First-principles data

* reaction H₂O₂ + AlCl₂(SbH₂)(H₂O) → H₂O + AlCl₂(OSbH₂)(H₂O) in aqueous solution, undissociated molecules at 1 mol/L in pure water, no explicit solvent: ωB97M-V/C-PCM//B3LYP-D4 (remark: checked against only a few measurements) Gibbs energy of reaction at 25 °C -422.6 kJ/mol
* solution reaction H₂O₂ + Si(OH)₃(OGa(OH)₂(H₂O)) → Ga(OH)₂(OOH)(H₂O) + Si(OH)₄ (solvent: water), undissociated molecules at 1 mol/L in pure water, no explicit solvent: DLPNO-CCSD(T)/CBS//B3LYP-D4 plus ωB97M-V/SMD solvation (remark: checked against only a few measurements) Gibbs energy of reaction at 25 °C 20.1 kJ/mol
* hexafluorobutadiene adsorbed on fluorinated rutile SnO2(110), with 4.7 terminal F and 4.7 bridging F per nm², coverage 0.78 per nm², intact: r2SCAN+rVV10 (remark: the gap nearly closes, so it's sensitive to the cell and method) net Bader charge on the adsorbate 0.54 e, vacuum level shift on adsorption -2.04 eV, magnitude of the adsorbate's Hirshfeld spin moment 0.55 μB
* zinc-blende GaAs (F-43m), Be on Ga's site next to a vacancy of Ga, net spin 2 μB at charge -2 and 1 μB at charge -3: r2SCAN (remark: the pair isn't bound at some charges; such barriers missed their lab check, and real ones can be far lower) classical capture barrier from the configuration-coordinate curves (electron capture at charge -2) 0.18 eV, Marcus capture barrier (electron capture at charge -2) 0.31 eV, Marcus capture barrier (hole capture at charge -3) 0.51 eV
* H loss from SiH₃N(CH₃)₂* to give SiH₂N(CH₃)₂* and H* on the Si-terminated (10-12) facet of NbSi₂ already carrying 5.2 I adatoms per nm², 1.53 nm² cell: harmonic transition-state theory on r2SCAN+rVV10//rev-vdW-DF2 (remark: the same calculation in rev-vdW-DF2 missed its lab check on clean surfaces' barriers; an adsorbed state may be short-lived; the surface itself rearranges; the layer rearranges into a higher form than its reference, and a lower one may exist; no saddle, as the path falls straight to the products; may be too fast, as any rise to the separated fragments isn't counted) log10 of the forward rate constant in s⁻¹ (200 °C) 11.8, log10 of the forward rate constant in s⁻¹ (300 °C) 12.0, log10 of the forward rate constant in s⁻¹ (400 °C) 12.2
* 6-layer stack of BN in Ab Bc Ab Bc Ca Ab stacking, sites lettered from the bottom, anions in capitals: r2SCAN+rVV10 (remark: not checked against measurements) mean electrostatic potential at layer 5's atoms minus layer 4's (from the bottom) 122.2 mV, electron transfer upward from layer 4 to layer 5 -3.20 ×10¹² cm⁻², mean electrostatic potential at layer 6's atoms minus layer 5's (from the bottom) 93.7 mV, electron transfer upward from layer 5 to layer 6 -2.94 ×10¹² cm⁻²
* Ir(CH₂CHCH₂)₃ on NH-precovered Ir(111) (5.6 NH/nm²), 1.61 nm² cell: optB88-vdW//rev-vdW-DF2 (remark: the same calculation in rev-vdW-DF2 missed its lab check on clean surfaces; the layer has a lower arrangement that the search missed; the search may have missed a lower arrangement of the layer) adsorption energy (negative if bound) -0.95 eV
* α-Al₂O₃ (R-3c), Os_{Al}, charge +2, spin 3/2, about C3 symmetry, nucleus: O with 3 Al at 1.90 to 2.07 Å and 1 Os at 1.91 Å, 1.91 Å from the atom with the most spin, mean of 3 alike: r2SCAN on HSE06 geometries (remark: in a test radical the isotropic part was over 25% off the all-electron value) isotropic ¹⁷O hyperfine coupling a -8.63 MHz, axial ¹⁷O hyperfine coupling b (A∥ = a + 2b) 4.83 MHz
* [Fe(H₂O)₆]²⁺ + I⁻ = [FeI(H₂O)₅]⁺ + H₂O in aqueous solution: PBE0-D3(BJ)/SMD//B3LYP-D4 with 12 explicit outer waters (remark: the same calculation in ωB97M-V/SMD missed its lab check; the method's mean absolute error on like measurements is 3.3 log units) log10 of the binding constant at 25 °C -0.7
* Sn-O bond breaking by HCl(aq) in SnO₂ modeled as a Sn(OH)F₂-OSn(OH)₃ cluster, 3 further explicit waters, etchant at 1 mol/L, its parts already together, a path on which the metal first binds the new group: ωB97M-V/SMD//B3LYP-D4 (remark: this method missed its lab check; the metal has fewer neighbors than in many solids, so may react far more easily than its film; the metal may hold too few waters; ωB97M-V's barriers on metals are below measured ones; forms with a further bridge, which can be much lower, were left out) gas-phase electronic part of the Gibbs energy barrier at 25 °C 36.4 kJ/mol, continuum solvation part of the Gibbs energy barrier at 25 °C 20.6 kJ/mol, zero-point part of the Gibbs energy barrier at 25 °C -0.5 kJ/mol, thermal enthalpy part of the Gibbs energy barrier at 25 °C -0.8 kJ/mol, entropic (-TΔS) part of the Gibbs energy barrier at 25 °C 1.3 kJ/mol
* Si, Se_{Si}–In_{Si} complex, in its lowest form at each charge: r2SCAN relaxation volume (charge +1, Fermi level at the valence band top) 16.3 Å³, relaxation volume (charge +1, Fermi level at the conduction band bottom) 13.4 Å³, slope of the formation energy with tensile biaxial strain in the (001) plane (charge +1, Fermi level at the valence band top) -124 meV/%, slope of the formation energy with tensile strain under uniaxial stress along [110] (charge +1, Fermi level at the valence band top, minimum over orientations) -63 meV/%, slope of the formation energy with tensile strain under uniaxial stress along [110] (charge +1, Fermi level at the valence band top, maximum over orientations) -53 meV/%
* Ge(100)-2×1 surface saturated with H–Ge–Ge–OH dimers, all oriented the same way within a row, surface O atom (bonded to H, and to Hf of the adsorbate; 0.2 Å below the adsorbate-free surface's top heavy atom) beside reacted Hf(NMe2)4 (turned into C8H26HfN4O (with H2O from the slab, on Ge and O)), coverage 0.78 per nm²: PBEsol ΔSCF on r2SCAN+rVV10 geometries (remark: its lab check passed, but had no case like this; other products may be lower) core-level O 1s binding energy (from the vacuum level of the adsorbate-free surface, calibrated to one measured line) 534.78 eV